compound & space group & theory & mean atomic volume [A^3/atom] \\
\hline
La$_3$Ru$_2$N$_6$ & I4/mmm & r²SCAN & 13.9 \\